Simulation summary

We ran r2SCAN+rVV10 on a regular Si-N bond near the interface of Si3N4 on Si(001) (0.5 Å into the Si from interface 1, total charge 0, reaction: Si-N + H2O → Si-OH + H-N) (remark: one path at one site in one model; the start is hardly a minimum; not checked against measurements) and found that its EIS relative to neutral site + H2O(g) is 0.41 eV.
When an O atom (bonded to 2 Ga and 1 Zn; 3.29 Å from the defect) at an O vacancy (charge 0; the missing O was bonded to 2 Ga and 1 Zn; nearest metals Ga at 2.3 Å, Zn at 2.7 Å, Ga at 3.1 Å, Ga at 3.2 Å and Zn at 3.5 Å) in InGaZnO4 (amorphous) is calculated with r2SCAN meta-GGA (remark: not checked against measurements; a learned potential made the glass; includes a lasting rearrangement of the glass; with the core hole its sign may differ), the O 1s binding energy shift in the initial-state approximation, relative to the O mean in the pristine film is 0.18 eV and the initial-state chemical shift of the O 1s XPS binding energy from the same atom's defect-free value is 0.06 eV.
We ran HISS on interstitial H in amorphous In-Ga-O with an In/Ga atomic ratio of 1/5 (180-atom sample no. 2, Fermi level at the conduction band minimum, against ½H2) (remark: a learned potential made the glass; not checked against measurements; includes a lasting rearrangement of the glass) and found that its formation energy of a hydroxyl with two nearby trapped electrons at the most stable site in charge state -1 is -0.45 eV.
When reacted hexafluorobutadiene (split into 2 × F (on Al) and C4F4 (on Al and Ni)) on clean NiAl(110) slab (coverage 1.08 per nm²) is calculated with r2SCAN on r2SCAN+rVV10 geometries (remark: other products may be lower), the post-adsorption work function φ is 5.38 eV.